Calculated properties

RPBE ΔSCF on r2SCAN+rVV10 geometries gives an N atom (bonded to 2 C and Ta; one of 3 alike) of intact adsorbed Ta(NMe2)5 on clean, distorted cubic TaN(100) surface (coverage 0.65 per nm²) (remark: its lab check passed, but had no case like this; the thin slab distorts; the surface is metastable, as it has a lower form; partly dissociated, with a bond stretched by over 18%; the slab is probably too thin, so it may be 0.4 eV off; the hole is probably overscreened in this small cell; a charge-transfer final state, so the main line may lie higher) a core-level N 1s binding energy (from the Fermi level, calibrated to one measured line) of 398.64 eV and a core-level N 1s binding-energy shift (relative to the substrate's own line) of 0.19 eV.
r2SCAN ΔSCF on r2SCAN+rVV10 geometries gives a surface N atom (bonded to 2 H and Ga, and to Mo of the adsorbate; donating an H bond to N; level with the adsorbate-free surface's top heavy atom) beside intact adsorbed MoO2Cl2 on GaN(10-10), with one NH2 on each top Ga and one H on each top N (coverage 1.01 per nm²) (remark: its lab check passed, but had no case like this) a core-level N 1s binding energy (from the vacuum level of the adsorbate-free surface, calibrated to one measured line) of 402.73 eV, a core-level N 1s binding-energy shift (relative to the substrate's own line) of 1.66 eV, an initial-state part of the N 1s shift (relative to the substrate's own line) of 0.56 eV and a final-state (screening) part of the N 1s shift (relative to the substrate's own line) of 1.10 eV.
r2SCAN ΔSCF on r2SCAN+rVV10 geometries gives a surface N atom (bonded to 3 Ti, and to Al of the adsorbate; level with the adsorbate-free surface's top heavy atom) beside the adsorbed product of the step N-H* + AlMe2(OiPr) → N-AlMe(OiPr)* + CH4 on TiN(111) with a complete NH monolayer at the would-be N positions (coverage 1.08 per nm²) (remark: its lab check passed, but had no case like this; an idealized termination; the product may have lower forms) a core-level N 1s binding energy (from the Fermi level, calibrated to one measured line) of 395.91 eV, a core-level N 1s binding-energy shift (relative to the substrate's own line) of -1.31 eV, an initial-state part of the N 1s shift (relative to the substrate's own line) of -1.43 eV and a final-state (screening) part of the N 1s shift (relative to the substrate's own line) of 0.12 eV.
r2SCAN ΔSCF on r2SCAN+rVV10 geometries predicts that a surface N atom (bonded to 2 Al, and to Ta of the adsorbate; 0.3 Å above the adsorbate-free surface's top heavy atom) beside reacted TaCl5 (split into Cl4Ta (on Al and N) and Cl (on Al)) on bare AlN(10-10) (coverage 1.08 per nm²) (remark: its lab check passed, but had no case like this; other products may be lower) has a core-level N 1s binding energy (from the vacuum level of the adsorbate-free surface, calibrated to one measured line) of 401.73 eV, a core-level N 1s binding-energy shift (relative to the substrate's own line) of 0.62 eV, an initial-state part of the N 1s shift (relative to the substrate's own line) of 1.06 eV and a final-state (screening) part of the N 1s shift (relative to the substrate's own line) of -0.44 eV.
PBEsol ΔSCF on r2SCAN+rVV10 geometries predicts that a surface N atom (bonded to 3 Si; 2.0 Å below the adsorbate-free surface's top heavy atom; N-Si 1.72 to 1.75 Å) beside reacted InMe3 (split into CH3In (on N) and 2 × CH3 (on Si)) on bare β-Si3N4(10-10) (coverage 0.76 per nm²) (remark: its lab check passed, but had no case like this; other products may be lower) has a core-level N 1s binding energy (from the vacuum level of the adsorbate-free surface, calibrated to one measured line) of 402.91 eV and a core-level N 1s binding-energy shift (relative to the substrate's own line) of -0.75 eV.
PBEsol ΔSCF on r2SCAN+rVV10 geometries predicts that an N atom (in C12H29N3Ta; bonded to 2 C and Ta) of the adsorbed product of the step O-H* + Ta(NtBu)(NEt2)3 → O-Ta(NtBu)(NEt2)2* + HNEt2 on hydroxyl-covered monoclinic ZrO<sub>2</sub>(001) with a bridging OH density of 7.5 × 10¹⁴ cm⁻² (coverage 0.93 per nm²) (remark: its lab check passed, but had no case like this; the product may have lower forms) has a core-level N 1s binding energy (from the vacuum level of the adsorbate-free surface, calibrated to one measured line) of 402.59 eV.
r2SCAN ΔSCF on r2SCAN+rVV10 geometries gives a surface N atom (bonded to 2 H and Hf, and to O of the adsorbate; donating an H bond to O; 0.8 Å above the adsorbate-free surface's top heavy atom) beside intact adsorbed O3 on HfO<sub>2</sub>(001) (monoclinic, aminated, 3.8 bridging NH<sub>2</sub> + 3.8 bridging OH per nm²) (coverage 0.95 per nm²) (remark: its lab check passed, but had no case like this; the surface is metastable, as it has a lower form; at best metastable, as a reacted form is lower; a bond of the surface opens) a core-level N 1s binding energy (from the vacuum level of the adsorbate-free surface, calibrated to one measured line) of 405.40 eV.
r2SCAN ΔSCF on r2SCAN+rVV10 geometries gives an N atom (bonded to 2 C and As, and to Cu of the surface) of intact adsorbed As(NMe2)3 on bare Cu(111) surface (coverage 1.14 per nm²) (remark: its lab check passed, but had no case like this) a core-level N 1s binding energy (from the Fermi level, calibrated to one measured line) of 398.99 eV.
PBEsol ΔSCF on r2SCAN+rVV10 geometries gives an N atom (in C2H6N; bonded to 2 C, and to Ir of the surface) of the adsorbed product of the step Ti(NMe2)3* → Ti(NMe2)2* + NMe2* (earlier: Ti(NMe2)4 dissociates at its bond to NMe2) on bare Ir(111) (coverage 0.98 per nm²) (remark: its lab check passed, but had no case like this; the product may have lower forms) a core-level N 1s binding energy (from the Fermi level, calibrated to one measured line) of 397.64 eV.
PBEsol ΔSCF on r2SCAN+rVV10 geometries predicts that an N atom (bonded to 2 C and Sn, and to W of the surface; one of 2 alike) of intact adsorbed Sn(NMe2)4 on bare W(110) surface (coverage 0.88 per nm²) (remark: its lab check passed, but had no case like this; at best metastable, as a reacted form is lower) has a core-level N 1s binding energy (from the Fermi level, calibrated to one measured line) of 398.27 eV.
r2SCAN ΔSCF on HSE06 geometries predicts that an added N atom (bonded to 2 H at 1.01 to 1.02 Å and 1 Si at 1.73 Å; 0.7 Å into the amorphous HfO2 from the interface) at a Si dangling bond (backed by two Si and one O) with added NH2 (charge 0; 0.4 Å into the amorphous HfO2 from the interface) in a stack of HfO<sub>2</sub>/Si(001) (remark: atoms' shifts narrowly missed their lab check; one small model of the interface) has a core-level N 1s binding energy (from the valence band maximum of Si, calibrated to one measured line) of 397.93 eV.
HSE06 ΔSCF on r2SCAN+rVV10 geometries predicts that an N atom (in C6H18N3Zr; bonded to 2 C and Zr, and to Zn of the surface; one of 2 alike) of the adsorbed product of the step Zr(NMe2)4 → Zr(NMe2)3* + NMe2* on bare wurtzite ZnO(10-10) (coverage 0.75 per nm²) (remark: its lab check passed, but had no case like this; the product may have lower forms) has a core-level N 1s binding energy (from the vacuum level of the adsorbate-free surface, calibrated to one measured line) of 403.83 eV.
HSE06 ΔSCF on r2SCAN+rVV10 geometries predicts that an N atom (in a molecule with no bond to the surface; bonded to 2 H and N) of intact adsorbed N2H4 on α-cristobalite SiO<sub>2</sub> (101) with a trimethylsiloxy grafting density of 2.4 nm⁻² and a surface OH density of 2.4 nm⁻² (coverage 0.61 per nm²) (remark: its lab check passed, but had no case like this; one of several forms of this termination) has a core-level N 1s binding energy (from the vacuum level of the adsorbate-free surface, calibrated to one measured line) of 404.70 eV.
r2SCAN ΔSCF predicts that an N atom (bonded to 1 N at 1.40 Å and 4 Ti at 1.99 to 2.13 Å; 2.5 Å from the defect's centre; 0.3 Å into the electrode from the electrode's outer plane) at interstitial O (2.3 Å into the electrode from the electrode's outer plane) in a stack of monoclinic HfO<sub>2</sub>(010) sandwiched between TiN(001) electrodes (remark: atoms' shifts narrowly missed their lab check; one small model of the interface; the stack has a lower, rebuilt form; includes a wider rearrangement of the stack; atoms move off their sites) has a core-level N 1s binding energy (from the Fermi level, calibrated to one measured line) of 398.03 eV and a core-level N 1s binding-energy shift (relative to the mean line inside the electrode without the defect) of 1.00 eV.
RPBE ΔSCF on r2SCAN+rVV10 geometries gives an N atom (bonded to 2 C and Ta; N-C 1.45 to 1.46 Å, N-Ta 2.05 Å) of intact adsorbed Ta(NMe2)5 on pristine (010) facet of Pnma NiSi (smallest lattice constant b) (coverage 0.44 per nm²) (remark: its lab check passed, but had no case like this; the thin slab distorts; the surface is metastable, as it has a lower form; at best metastable, as a reacted form is lower; a charge-transfer final state, so the main line may lie higher) a core-level N 1s binding energy (from the Fermi level, calibrated to one measured line) of 398.81 eV.
HSE06 ΔSCF on r2SCAN+rVV10 geometries predicts that an N atom (in C2H6N; bonded to 2 C, and to Si of the surface) of reacted HfCp(NMe2)3 (split into C9H17HfN2 (on Ge) and C2H6N (on Si)) on bare Si0.5Ge0.5(100), with buckled dimers (p(2×2)) (coverage 0.82 per nm²) (remark: its lab check passed, but had no case like this; one random arrangement of the alloy; other products may be lower) has a core-level N 1s binding energy (from the vacuum level of the adsorbate-free surface, calibrated to one measured line) of 403.00 eV.